DFT results

| compound | system | method | remark | result |
|---|---|---|---|---|
| a free-standing (100) film of 3 cation layers cut from rutile (P42/mnm) SnO2 | bare | r²SCAN+rVV10 | this method missed its lab check | interlayer relaxation between cation layers 1 and 2 relative to the bulk (numbered from the surface, averaged over both faces) 1.0 % |
| clean Mo(110) | reaction C5H14NSi* + H2 → SiMe3(NMe2) + H* at a full inhibitor layer of (dimethylamino)trimethylsilane (bound by SiMe3(NMe2) → SiC5H14N* + ½ H2; 2.0 per nm²), surface cell area 1.54 nm² | RPBE//r²SCAN+rVV10 | r2SCAN+rVV10 missed its lab check on layers' densities and losses | activation energy Ea referenced to the adsorbed state 0.12 eV; transition-state level, with the zero of energy at the separated reactants 0.34 eV; maximum barrier from a local minimum on the reaction path 1.08 eV; ΔE_rxn (separated reactants → adsorbed products) -0.53 eV; energy of the separated products relative to the separated reactants -1.33 eV; desorption energy E_des of the gas-phase product -0.80 eV |
| the reaction SiCH3* + H* → CH4* + Si* on Cu(111) | - | RPBE//rev-vdW-DF2 | not checked against measurements | reaction energy at infinite separation of the adsorbed species 0.30 eV |
| gaseous IrCp(C2H4)(CO) | name: carbonyl(cyclopentadienyl)(ethylene)iridium | ωB97M-V//ωB97X-D3(BJ) | not checked against measurements; the ion is at best metastable; a dipole-bound anion wouldn't show in this basis | adiabatic electron affinity (AEA) -0.41 eV |
| Ti(cyclo[CCHCHCHCH])Cp adsorbed on Si-terminated C49-TiSi2(021) (axes a < c < b) | - | r²SCAN+rVV10//rev-vdW-DF2 | the same calculation in rev-vdW-DF2 missed its lab check | formation energy, ΔE_form, using solid Ti, CH4 gas and H2 gas as references 9.27 eV |
| amorphous InGaZnO4 | O atom (bonded to 4 In; 3.28 Å from the defect) at an O vacancy (charge +2; the missing O was bonded to 1 In, 1 Ga and 2 Zn; nearest metals Zn at 2.2 Å, Zn at 2.4 Å, In at 2.4 Å, Ga at 3.0 Å and In at 3.6 Å) | LAK on r²SCAN geometries | such values missed their lab check; a learned potential made the glass; includes a lasting rearrangement of the glass | ¹⁷O NMR quadrupolar coupling parameter C_Q -2.53 MHz |
| α-cristobalite SiO2(101) with 4.9 single silanols per nm² | Hf atom (in C7H19HfN2O; bonded to O and 2 N, and to 2 O of the surface) of the adsorbed product of the step O-Hf(NEtMe)3* + MeOH → O-Hf(NEtMe)2(OMe)* + HNEtMe (earlier: Hf(NEtMe)4 binds at O-H and loses NEtMe as HNEtMe), coverage 0.61 per nm² | r²SCAN ΔSCF on r²SCAN+rVV10 geometries | its lab check passed, but had no case like this; its calibration, in a metal, may not carry over; the product may have lower forms; less sure for a transition metal in a compound | EB(Hf 4f7/2) (adsorbate-free surface E_vac = 0, calibrated to one experimental line) 21.06 eV |
| the reaction SiFI2* → SiI2* + F* on Si-terminated Mo3Si(110) | - | optB88-vdW//rev-vdW-DF2 | the same calculation in rev-vdW-DF2 missed its lab check | forward activation barrier from the adsorbed reactant 1.09 eV |